Computed values

Task: estimate the r²SCAN result for the europium beryllium silicide Eu₂BeSi₃ (P6₃/mmc).
Answer: rigidity modulus 54 GPa and E 128 GPa

Q: What does r²SCAN give for Ti2Ge2N (P63/mmc)?
A: The rigidity modulus is 77 GPa and the E is 197 GPa.

Q: What does r²SCAN give for Cs3Cu3Sb2O8 (R-3m)?
A: The rigidity modulus is 10 GPa and the E is 25 GPa.

Task: estimate the r²SCAN result for BaAg(SO4)2 (C2/m).
Answer: rigidity modulus 16 GPa and E 43 GPa